DFT results

Compound & Space group & System & Functional & Remark & Result \\
\hline
Au$_{7}$Ag$_{2}$ & P$\bar{3}$1m, no. 162 & - & EAM (force field) & - & compression modulus 153 GPa \\
Ba$_{3}$SnHf$_{2}$O$_{9}$ & P4/mmm, no. 123 & pressure: 1.5 GPa & HSE06@PBE & - & computed smallest direct gap 4.642 eV \\
Au$_{7}$In$_{2}$Ga$_{2}$ & C2/m, no. 12 & -1.5% biaxial strain parallel to (001) & r²SCAN & - & N(E) within ~0.4 eV of E$_{F}$ 0.285 states/eV per atom \\
SrIn$_{2}$CdCl$_{6}$ & R3, no. 146 & keeping the CaIn$_{2}$CdCl$_{6}$ lattice & HSE06 & - & computed smallest direct gap 4.460 eV \\
Co3CuAl3 & R3m & - & PET-OMat-S (machine-learned potential) & - & shear modulus (VRH average) 59.83 GPa; E$_{Hill}$ 156.1 GPa; C11 207.2 GPa; C12 99.24 GPa; C13 79.04 GPa; C33 269.2 GPa \\
AlB$_{3}$N$_{4}$ & Amm2, no. 38 & - & TASK & - & average electron effective mass 0.62 m₀ \\
MgYPd & Pnma, no. 62 & - & SCAN & doubtful: it includes the strain energy of another functional's geometry & energy relative to the P$\bar{6}$2m phase 1.92 meV per atom \\
Al4Ir3RhCo2 & Amm2 & - & PBEsol & - & computed VBM–CBM gap 0.00 eV \\
CuAgSbO3 & Pc & - & PBEsol & doubtful & hole eff. mass (directional harmonic avg.) 2.837 m₀ \\
In2B2P3As & P3m1 & - & r2SCAN+rVV10 & - & E$_{f}$ 0.04 eV per atom \\
RhCo$_{7}$ & P$\bar{6}$m2, no. 187 & - & r²SCAN & - & net magnetization 1.68 Bohr magnetons per atom \\
Li2RuO3 & C2/m & C2 order with 50% unlike pairs & LDA & - & N(E) within ~0.4 eV of E$_{F}$ 0.492 states/eV per atom \\